Crystal & Space group & Case & Theory & Mean nearest-neighbour (NN) spacing [Å] & Slab thickness between the outermost nuclei [Å] & min. internuclear distance [Å] \\
\hline
Cd$_{5}$SeTe$_{4}$ & I$\bar{4}$m2, no. 119 & (100) surface plane, slab thickness = 4.5 Å & r2SCAN & 2.715 & 2.996 & 2.578 \\
Al$_{5}$AgTi$_{4}$ & P4/mmm, no. 123 & (110) surface plane, slab thickness = 6.0 Å & r2SCAN & 2.770 & 4.304 & 2.740 \\
Hf2MnB2 & P4/mbm & (101) surface, 7.3 Å film & PBEsol & 2.130 & 6.607 & 1.736 \\
Ir$_{3}$Nb$_{2}$Mg & P4/mmm, no. 123 & (110) surface plane, slab thickness = 4.1 Å & r2SCAN & 2.634 & 2.342 & 2.535 \\
Sc$_{3}$SeS$_{2}$ & Immm, no. 71 & (100) surface plane, slab thickness = 5.5 Å & r2SCAN & 2.543 & 4.117 & 2.433 \\
Au3In2Bi2 & C2/m & (110) surface, 8.1 Å film & PBEsol & 2.807 & 6.528 & 2.791 \\
Ti3Ru & Immm & (010) surface, 4.4 Å film & r2SCAN & 2.482 & 2.644 & 2.394 \\
ZrHfGe$_{2}$ & Pmc2$_{1}$, no. 26 & (010) surface plane, slab thickness = 10.7 Å & r2SCAN & 2.660 & 9.855 & 2.574 \\
NaSO4 & P-1 & (001) surface, 11.5 Å film & HSE06 & 1.594 & 10.30 & 1.437 \\
Zn$_{2}$PbCs$_{2}$S$_{4}$ & C2/m, no. 12 & (010) surface plane, slab thickness = 6.1 Å & HSE06 & 2.550 & 6.734 & 2.187 \\
Hg$_{5}$S$_{3}$Se$_{2}$ & C2, no. 5 & (100) surface plane, slab thickness = 4.7 Å & PBEsol & 2.382 & 4.156 & 2.335 \\
In$_{5}$PAs$_{4}$ & I4/mmm, no. 139 & (100) surface plane, slab thickness = 6.0 Å & r2SCAN & 2.756 & 4.018 & 2.686 \\